hexagonal TiMoAl in P6_3/mmc, No. 194 by MS2 → ΔEf -0.27 eV per atom
trigonal CdZn7Te8 in P3m1, No. 156 by PET-MAD-S 1.6+D3(BJ) (machine-learned potential) → frequency of the lowest Γ-point optical mode (negative values denote imaginary frequencies) 18.62 cm-1, mean phonon thermal conductivity κph at a temperature of 300 K 8.872 W m⁻¹ K⁻¹, phonon thermal conductivity κph in the plane normal to c at 300 K 10.07 W m⁻¹ K⁻¹, κL,c(300 K) 6.473 W m⁻¹ K⁻¹, lattice thermal conductivity (κxx + κyy + κzz)/3 at 300 K with one isotope per element 9.183 W m⁻¹ K⁻¹